First-principles data

r²SCAN+SOC predicts that NaTl(BF₄)₂ (space group P3̄, no. 147) has a valence spin splitting of 0.00 meV, a valence spin splitting coefficient α of 0.00 eV Å, a conduction spin splitting of 0.00 meV and a conduction spin splitting coefficient α of 0.00 eV Å.
r²SCAN+SOC predicts that K₂LiIrCl₆ (space group P3̄m1, no. 164) has a valence spin splitting of 0.00 meV, a valence spin splitting coefficient α of 0.00 eV Å, a conduction spin splitting of 0.00 meV and a conduction spin splitting coefficient α of 0.00 eV Å.
r²SCAN+SOC gives Rb₂TlCl₃ (space group Immm, no. 71) a valence spin splitting of 0.00 meV, a valence spin splitting coefficient α of 0.00 eV Å, a conduction spin splitting of 0.00 meV and a conduction spin splitting coefficient α of 0.00 eV Å.
r²SCAN+SOC gives Rb₂CaCeSe₄ (space group P2/m, no. 10) a valence spin splitting of 0.00 meV, a valence spin splitting coefficient α of 0.00 eV Å, a conduction spin splitting of 0.00 meV and a conduction spin splitting coefficient α of 0.00 eV Å.
r²SCAN+SOC gives rubidium tetrachloroaurate (space group C2/c, no. 15) a valence spin splitting of 0.00 meV, a valence spin splitting coefficient α of 0.00 eV Å, a conduction spin splitting of 0.00 meV and a conduction spin splitting coefficient α of 0.00 eV Å.
r²SCAN+SOC predicts that K₂PbBi₂O₆ (space group C2/m, no. 12) has a valence spin splitting of 0.00 meV, a valence spin splitting coefficient α of 0.00 eV Å, a conduction spin splitting of 0.00 meV and a conduction spin splitting coefficient α of 0.00 eV Å.
r²SCAN+SOC predicts that CuScSnS₃ (space group P2₁/m, no. 11) has a valence spin splitting of 0.00 meV, a valence spin splitting coefficient α of 0.00 eV Å, a conduction spin splitting of 0.00 meV and a conduction spin splitting coefficient α of 0.00 eV Å.
r²SCAN+SOC predicts that Ca₄Ti₃O₁₀ (space group I4/mmm, no. 139) has a valence spin splitting of 0.00 meV, a valence spin splitting coefficient α of 0.00 eV Å, a conduction spin splitting of 0.00 meV and a conduction spin splitting coefficient α of 0.00 eV Å.
r²SCAN+SOC gives CsAu(N₃)₄ (space group C2/c, no. 15) a valence spin splitting of 0.00 meV, a valence spin splitting coefficient α of 0.00 eV Å, a conduction spin splitting of 0.00 meV and a conduction spin splitting coefficient α of 0.00 eV Å.
r²SCAN+SOC gives Cs₂Ca₃Cl₈ (space group C2/m, no. 12) a valence spin splitting of 0.00 meV, a valence spin splitting coefficient α of 0.00 eV Å, a conduction spin splitting of 0.00 meV and a conduction spin splitting coefficient α of 0.00 eV Å.
r²SCAN+SOC gives CaCd(OH)₂Cl₂ (space group P3m1, no. 156) a valence spin splitting of 18 meV and a conduction spin splitting of 0.00 meV.
r²SCAN+SOC predicts that LaZr₃F₁₅ (space group R3m, no. 160) has a valence spin splitting of 0.00 meV and a conduction spin splitting of 18 meV.